Calculated properties

According to HSE06 (partly with r2SCAN force constants) + T-matrix and Boltzmann transport, Sb on Zn's site in wurtzite ZnO [P63mc] (charge +2, 1 unpaired electron, no free-carrier scattering, 1e20 defects/cm³, averaged over directions) (remark: the same calculation in r2SCAN missed its lab check on dopants that give free carriers; the defect's scattering is probably a little low; leaves out scattering by the defect's spin or reorientation) has a lattice thermal conductivity κL at 300 K for a boundary mean free path of 20 nm of 7.96 W/m·K, a lattice thermal conductivity κL at 300 K for a boundary mean free path of 100 nm of 12.3 W/m·K and a lattice thermal conductivity κL at 300 K for a boundary mean free path of 1000 nm of 15.9 W/m·K. According to DD-r2SCAN, a Li_Al center in sapphire (aluminum(III) oxide) (net spin 1 μB at charge +1 and 0 μB at charge 0) (remark: from an extrapolated curve; such barriers missed their lab check, and real ones can be far lower) has a classical barrier to hole trapping by the defect in charge state 0, from configuration-coordinate curves of 0.02 eV. According to PBEsol on HSE06 geometries, Ga_Si–Pt_Si in diamond cubic elemental silicon (charge 0, spin 1/2, about Cs symmetry, nucleus: Si with 4 Si at 2.35 to 2.36 Å, 5.99 Å from the atom with the most spin, mean of 2 alike) has a ∫(ρ↑ − ρ↓) dV over the atom's Voronoi cell of 0.019 electrons. At the PBEsol level, the band of the rock of CH3 bonded to Si (the highest in wavenumber of 3 such; 3 modes per cell) at the reacting site before the step O-SiMe3* + HfCl4 → O-HfCl3* + SiMe3Cl (earlier: SiMe3(NMe2) binds at O-H and loses NMe2 as HNMe2) on α-cristobalite SiO2(101) with a single-silanol density of 4.9 nm⁻² (1.6 nm² cell) (remark: such values missed their lab check in r2SCAN+rVV10) shows an intensity-weighted average harmonic wavenumber of 830 1/cm. At the r2SCAN level, an O vacancy near the interface of SiO2 on Si0.5Ge0.5(001) strained to Si (5.7 Å into the amorphous SiO2 from interface 1, total charge 0, reaction: Si-Si + a free H atom → Si• + H-Si, or a bridge of H) (remark: one path at one site in one model; not checked against measurements) shows an activation energy of the reverse reaction of 1.71 eV. At the PBE0-D3(BJ)//ωB97X-D3(BJ) level, the gas-phase dissociation Y(vinyl)3 → Y(vinyl)2 + C2H3 (remark: not checked against measurements) shows a bond dissociation energy at 0 K of 3.36 eV. At the PBE0-D3(BJ)//ωB97X-D3(BJ) level, the gas-phase ligand exchange Pt(MeCp)(CH3)3 + Al(C2H5)3 → Pt(C2H5)(MeCp)(CH3)2 + Al(C2H5)2(CH3) (remark: not checked against measurements; a lower saddle may exist) shows a 298 K enthalpy of the transition structure for elementary step 2 of 2 on the singlet PES relative to infinitely separated reactants of 57.7 kJ/mol. According to PBE0-D3(BJ)/SMD//B3LYP-D4, the aqueous cleavage of the Si-N bond of Si(NH2)3-NHBH2 (a cluster model of SiBN) by water (helped by H3PO4) (3 further explicit waters, etchant at 1 mol/L, associative path) (remark: this method missed its lab check; in ωB97M-V/SMD it lies below a neighboring minimum, so is no barrier from that side) has a free energy of the H-transfer transition state TS3 relative to the isolated reactants at 25 °C of -66.5 kJ/mol. At the harmonic transition-state theory on r2SCAN+rVV10//rev-vdW-DF2 level, bond scission SiH2I2* → SiH2I* + I* on Ru/Si-terminated CsCl-structure RuSi(110) bearing 6.2 coadsorbed CO per nm² (0.97 nm² cell) (remark: the same calculation in rev-vdW-DF2 missed its lab check on clean surfaces' barriers; the saddle has no imaginary mode on a rigid slab) shows a log10 of the backward rate constant in site⁻¹ s⁻¹ at 300 °C and unit coverages of -8.4 and a log10 γ (reaction probability per gas-phase collision with the surface, no blocking by the layer, 300 °C) of -4.7. According to r2SCAN+rVV10, an F atom (bonded to Si of the surface; F-surface Si 1.60 Å; one of 2 alike) of reacted ClF3 (split into Cl (on Ge) and 3 × F (on Si)) on bare Si0.5Ge0.5(100) slab with surface dimers buckled in a p(2 × 2) pattern (coverage 0.82 per nm²) (remark: one random arrangement of the alloy; other products may be lower) has a z − z(top heavy atom of the adsorbate-free surface) of 1.0 Å. At the HSE06 level, a Zr_Ga center in cubic Al1 As8 Ga7 [F-43m] (an ordered alloy, on the 24g site with 4 As neighbours at a mean 2.46 Å) shows a closest zirconium–arsenic distance, charge state +1 of 2.58 Å and a Zr off-site displacement, q = +1 of 0.12 Å. At the rev-vdW-DF2//r2SCAN+rVV10 level, the reaction Sn(NMe2)4 → Sn(NMe2)3* + NMe2* (dissociative adsorption) on bare ZrO2(-111) in the monoclinic phase (1.33 nm² cell) (remark: not checked against measurements) shows a binding energy of the reactant to the surface (negative if bound) of -2.79 eV, an energy change on forming the product from the separated reactants of -2.45 eV and a ΔE from the isolated reactants to the product at the lowest-energy site found of -3.04 eV. According to r2SCAN, Y on Al's site next to interstitial N in wurtzite AlN [P63mc] (charge -1) (remark: such values missed their lab check) has an initial-state N 1s core-level shift (CLS, binding-energy scale) from pristine bulk for one atom in the shell 3.1 Å from the defect center, higher in value of the shell's 2 site classes of -0.76 eV, a ΔEB(N 1s) w.r.t. perfect bulk (initial-state approx., 1 atom, 3.5 Å from defect center) of -0.87 eV, an initial-state ΔBE(N 1s) w.r.t. perfect crystal (one atom at r = 3.9 Å from defect center, 3rd highest value of 3 site types at this r) of -0.52 eV, an initial-state ΔEB(N 1s) w.r.t. perfect crystal (one atom at r = 3.9 Å from defect center, 2nd highest value of 3 site types at this r) of -0.36 eV and an initial-state N 1s core-level binding-energy shift relative to the perfect crystal (single atom 3.9 Å from the defect center, highest value among 3 inequivalent sites at that distance) of 0.18 eV. According to optB88-vdW//rev-vdW-DF2, Al(CH3CH(CH2)CH3)2(iPr-amd) adsorbed on Al-terminated NiAl(100) (iPr-amd: N,N'-diisopropylacetamidinate) (remark: the same calculation in rev-vdW-DF2 missed its lab check on binding energies) has a ΔG of adsorption at 200 °C and a pressure of 10 Pa, harmonic adsorbate model of -0.44 eV, a ΔG of adsorption at 300 °C and a pressure of 10 Pa, harmonic adsorbate model of -0.06 eV and a ΔG of adsorption at 400 °C and a pressure of 10 Pa, harmonic adsorbate model of 0.31 eV. At the r2SCAN on r2SCAN+rVV10 geometries level, an N atom (bonded to H, C and Si; one of 2 alike) of intact adsorbed SiH2(NHtBu)2 on (0001) surface of ruthenium with every fcc hollow occupied by one hydrogen atom (coverage 0.63 per nm²) (remark: at best metastable, as a reacted form is lower) shows an initial-state Bader charge of N (no core hole) of -1.56 e, a N Bader charge (core-hole state, incl. hole charge) of -1.38 e, an adsorbate's uptake of Bader electrons in response to core ionisation (overstates the charge transfer) of 0.55 and a CLS_max − CLS_min for N 1s over like atoms (initial state) of 0.28 eV. According to LAK + defect scattering theory, O_i–v_La in cubic Al2 La1 [Fd-3m] (remark: not checked against measurements) has a dρ_0/dc (c → 0) of 48.9 μΩ cm per at.%. At the r2SCAN+rVV10 level, a single Nb adatom on bare CoSi2(111), ending in a Si-Co-Si trilayer shows a shortest distance to an Si atom at the most stable adsorption site of 2.50 Å, an adatom height at the lowest-energy site, relative to the outermost atom of the clean surface of 0.93 Å, a net atomic charge from Bader analysis at the most stable site of 0.99 e and a magnitude of the adatom's Hirshfeld magnetic moment (spin only) at the lowest-energy site of 0.00 Bohr magnetons. At the HSE06 level, an N dangling bond backed by two Si in which O replaces the N, close to the interface of Si3N4 and the polar faces of Al0.25Ga0.75N (1.8 Å into the amorphous Si3N4 from interface 2, the N face, (000-1), of Al0.25Ga0.75N against Si3N4) (remark: one site in one model) shows a net spin polarization N↑ − N↓ in charge state -1 of 1 Bohr magnetons, a closest-neighbor bond length of the O atom, to Si, charge state -1 of 1.542 Å, an IAO partial charge on O (charge state -1) of -0.96 e and a Hirshfeld spin population of the most spin-polarized atom, Si, charge state -1 of 0.46 Bohr magnetons. At the HSE06 level, a Ga vacancy near the SiO2/GaN(1-100) interface (0.6 Å into the GaN from interface 2, at a site bonded to 3 N + 1 O) (remark: one site in one model; includes a wider rearrangement of the stack; not converged with the cell's size; this method missed its lab check) shows an Et − Ev (0/-3), GaN of 3.01 eV, a (0/-3) charge transition level below the CBM of GaN of 0.20 eV, a (0/-3) charge transition level above the VBM of amorphous SiO2 of 4.28 eV and an EC − Et (0/-3, a-SiO2) of 3.19 eV. According to CCSD(T)//ωB97X-D3(BJ), gas-phase DEA of AlCl2(Me-amd) giving the AlCl2⁻ anion and a neutral Me-amd radical (Me-amd: N,N'-dimethylacetamidinato) (remark: not checked against measurements) has a thermochemical onset at 0 K of 3.04 eV. According to r2SCAN-D4//ωB97X-D3(BJ), the gas-phase insertion reaction of SiHCl with SiH2Cl2 giving SiH2ClSiHCl2 (remark: the same calculation in ωB97M-V missed its lab check on activation energies) has a 298 K activation enthalpy for the singlet channel measured from the separated-reactant asymptote of -27.1 kJ/mol. At the r2SCAN level, hexagonal InN (indium mononitride) [P63mc] (wurtzite structure, in shear on (0001) along [2-1-10], other stresses relaxed) shows a volume strain εV under 21% applied shear strain of -1.6 %, a volume strain εV under 24.5% applied shear strain of -2.3 %, a volume strain εV under 28% applied shear strain of -3.2 %, a volume strain εV under 29.8% applied shear strain of -3.7 % and a volume strain εV under 31.5% applied shear strain of -4.2 %. At the LAK on r2SCAN geometries level, a Zn atom (bonded to 4 O at 1.88 to 2.00 Å) in In-Ga-Zn oxide (amorphous, 4:1:1 metal atomic ratio) (defect-free, quenched sample 5) (remark: such values missed their lab check; a learned potential made the glass) shows a C_Q(⁶⁷Zn) of -20.0 MHz. According to rev-vdW-DF2, the reaction Co(iPr-amd)2* → Co(iPr-amd)* + iPr-amd* on Co/Si-terminated CoSi(100) precovered with 1.9 N(CH3)2 per nm² (1.56 nm² cell, iPr-amd: N,N'-diisopropylacetamidinate) (remark: this method missed its lab check on clean surfaces' barriers; the barrier may be far too high, as the path may not begin at the reactant's lowest pose; the surface itself rearranges; the layer rearranges into a higher form than its reference, and a lower one may exist; only an estimate, as no saddle converged) has a transition-state energy relative to the gas-phase reactant of -0.52 eV. According to rev-vdW-DF2, conversion of adsorbed Mo((CH3)3CN)2(N(CH3)2)2 into Mo((CH3)3CN)2(CH3NCH2)(N(CH3)2)* plus adsorbed H on Mo(110), CN precoverage 4.6 nm⁻² (1.75 nm² cell) (remark: this method missed its lab check on clean surfaces' barriers; the surface itself rearranges; the layer rearranges into a higher form than its reference, and a lower one may exist) has an activation energy (Ea) relative to the adsorbed reactant state of 0.56 eV and a transition-state energy relative to the gas-phase reactant of -1.68 eV. According to PBEsol, interstitial H at the coincidence interface of Si-terminated NiSi2(111) with O-terminated α-quartz SiO2(0001) (one solute atom per 0.88 nm², matched at 7:4 surface cells, rotated by 19.1°, SiO2 strained by 2.4% and 2.4%) (remark: the same calculation in r2SCAN missed its lab check; an idealized interface, with no sites tried inside the SiO2; the partner has distorted; the conductor would break within itself first; the bare oxygen-rich face may have a lower form) has a Rice-Wang strengthening energy per solute atom (positive = strengthening, negative = embrittling), solute remaining on the NiSi2 surface of -0.24 eV. At the HSE06 level, interstitial H near the interface of amorphous Al2O3 on amorphous SiO2 (0.7 Å into the amorphous SiO2 from interface 1, bonded to 1 O at charge +1, bonded to 2 Al at charge -1) (remark: one site in one model; its depth differs with its charge; this method missed its lab check; includes rebonding) shows a mass-weighted displacement ΔQ between charge states +1 and -1 of 12.4 amu^½ Å. At the r2SCAN+rVV10 level, a Ni atom (in C3NiO3; bonded to 3 C, and to 3 Ir of the surface) of the adsorbed product of the step Ni(CO)4 → Ni(CO)3* + CO* on bare Ir(111) (coverage 0.98 per nm²) (remark: the product may have lower forms) shows a length of the shortest nickel–carbon bond of 1.76 Å, a maximum Ni–C bond length of 2.01 Å, a shortest Ni(adsorbate)–Ir(surface) bond length of 2.48 Å, a Ni-Ir bond length to surface (max) of 2.56 Å and a z − z(top heavy atom of the adsorbate-free surface) of 2.1 Å. According to r2SCAN, an O atom (bonded to 2 In and 1 Ga; 3.29 Å from the defect) at interstitial H (charge +1; as a hydroxyl; nearest metals In at 2.6 Å, In at 2.7 Å, Ga at 2.7 Å, In at 2.8 Å and In at 3.0 Å) in In-Ga-Zn oxide (amorphous, 2:1:2 metal atomic ratio) (remark: not checked against measurements; a learned potential made the glass; without the cell's charged background, about 0.2 eV higher per unit of positive charge; with the core hole its sign may differ) has an initial-state ΔBE(O 1s) vs. the O mean in the defect-free film of -0.11 eV and an O 1s binding energy shift without final-state effects, relative to the same atom in the absence of the defect of 0.14 eV. According to optB88-vdW//rev-vdW-DF2, the reaction SiH3Cl* → SiH2Cl* + H* on Si-terminated MnP-type RhSi(011) (axes b < a < c) precovered with 12.6 Si per nm² (1.58 nm² cell) (remark: the same calculation in rev-vdW-DF2 missed its lab check on clean surfaces' barriers; the search may have missed a lower arrangement of the layer) has an activation energy (Ea) relative to the adsorbed reactant state of 0.46 eV, an activation barrier for the back reaction starting from separately adsorbed products of 1.19 eV and a transition-state energy relative to the gas-phase reactant of 0.03 eV. According to r2SCAN with a full core hole, an O atom (neighbours Zn at 1.91 Å (which has 3 O), In at 2.11 Å (6 O), Zn at 2.13 Å (4 O), Zn at 2.18 Å (4 O); 2.73 Å from the defect) at an O vacancy (charge +2; the missing O was bonded to 4 Zn; nearest metals Zn at 1.5 Å, Zn at 1.9 Å, Zn at 2.8 Å, Zn at 2.9 Å and Zn at 3.0 Å) in amorphous In-Zn mixed oxide with a molar In-to-Zn ratio of 1:3 (remark: such values missed their lab check; a learned potential made the glass; includes a lasting rearrangement of the glass) has an O K-edge onset energy relative to that of the same atom in the defect-free cell of 0.43 eV and a shift of the intensity-weighted mean energy of the O K-edge absorption vs. the same atom with the defect absent of -0.28 eV. According to ωB97M-V/C-PCM//B3LYP-D4, the reaction of H3PO4 with Hf(OH)3–OHf(OH)3 (model compound for HfO2) that cleaves the Hf–O linkage in aqueous solution (2 further explicit waters, etchant at 1 mol/L, an alternative to the lowest path found, a path on which the metal first binds the new group) (remark: this method missed its lab check; the metal has fewer neighbors than in many solids, so may react far more easily than its film; the metal may hold too few waters; ωB97M-V's barriers on metals are below measured ones; forms with a further bridge, which can be much lower, were left out) has a free energy of activation ΔG_act (25 °C, max. rise from reactants or any prior minimum) of 56.0 kJ/mol.